With r2SCAN+rVV10, we obtain for ScN (100) on ScVO4 (110) a W_sep of 1.12 J/m², a closest atomic contact across the interface of 1.75 angstrom and an interface dipole of -1.12 eV.